Simulation summary

oxygen-doped 4H-SiC (P6_3mc) containing 3.0×10²¹ cm⁻³ of substitutional O_Si (6.25% of that sublattice), periodic array of neutral dopants, site beside 4 C (quasi-cubic), at the undoped r2SCAN lattice, site symmetry m, no spin-orbit coupling by TASK on r²SCAN geometries (remark: not checked against measurements; the structure may be peculiar to so small a cell; another form is close in energy, and other methods may prefer it; the valence band edge is ill-defined) → calculated mean energy of the O p level in the gap above the valence band edge 0.23 eV, calculated O p in-gap band minimum above the valence-band edge -0.04 eV, calculated upper bound of the O p-derived gap state, referenced to the valence band edge 0.58 eV, electron occupancy of the O p-derived defect level in the gap 100 %, O p gap level, fraction on O 35 %